[LDA] (112̄0)-oriented rhombohedral KTiS₂ surface [R3m], 5.3 Å thick film: density of states within about 0.2 eV of the Fermi level = 0.455 states/eV per atom
[HSE03] trigonal HfZr₂TiN₄ [P3m1]: density of states within about 0.4 eV of the Fermi level = 0.240 states/eV per atom
[r2SCAN] monoclinic La₆Cu₃Zn₁₀In₂Ga₉ [P2], closely spaced dopants (remark: doubtful: the average over energy may be far from the value at the Fermi level itself, and can even change the other way): density of states within about 0.4 eV of the Fermi level = 0.363 states/eV per atom
[optB86b-vdW] (112̄0)-oriented trigonal W₂TiSiC₄ surface [P3m1], 8.0 Å thick film: ionization energy = 4.67 eV
[r²SCAN+rVV10] CuNiV2O7 [Cc]: largest spin moment on one atom = 1.638 μB, energy of mixing from Cu2V2O7 and Ni2V2O7 in the C2/c structure = 0.816 meV/atom
[HSE12s] (1 0 0)-oriented monoclinic Ca₃N₂ surface [C2/m], 19.4 Å thick film: calculated band gap = 1.15 eV; vs measured: bulk Ca3N2 (α, anti-bixbyite, Ia-3): band gap 1.55 eV
[vdW-DF3-opt2] tetragonal CaAu₂Si₂ [I4/mmm]: density of states within about 0.2 eV of the Fermi level = 0.279 states/eV per atom
[PBEsol] Cr3Rh4 [C2/m], Mn substituting for Cr (next to 5 Cr and 7 Rh), 16.7% Mn (remark: doubtful): lattice constant a = 8.319 Å, lattice constant b = 3.671 Å, lattice constant c = 5.858 Å, mean distance from the doped site to its 12 nearest neighbours = 2.599 Å, change in volume per atom = 0.133 %
[PBEsol] tetragonal W₂FeB₂ [P4/mbm]: energy of formation = -0.44 eV/atom
[HSE06] (1 1 0)-oriented tetragonal Y₃Zn₂Ga surface [P4/mmm], 9.9 Å thick film (remark: doubtful: it includes the strain energy of another functional's geometry): surface energy = 1.16 J/m2
[optB88-vdW] LaRhGe [P63/mmc], (11-20) surface, 4.2 Å film: work function = 3.79 eV
[DSH] monoclinic AlNbO₄ [P2], F(O) defect (site 4 of 6), site fraction 1/24 (remark: doubtful: differences from other cells or methods may come from unequal k-meshes, smearings or other settings): largest spin moment on one atom = 0.423 μB